DFT results

Pb7SSe3Te3 (space group Cm), +1.5% shear strain between [100] and [010]; PET-OMAD-S (machine-learned potential) (remark: doubtful: the cells may differ in a second way, such as a distortion that only some of them made, so their differences needn't come from the stated change); strain energy Es: -0.843 meV per atom; tangential stress: 0.132 GPa
AlNbO4 (space group Imm2, #44), (001) biaxial strain, ε∥ = +3%, ε⊥ = 0; PET-MAD-S 1.6 (machine-learned potential); strain energy Es: 26.29 meV per atom; average in-plane stress (σxx + σyy)/2 (tensile > 0): 7.860 GPa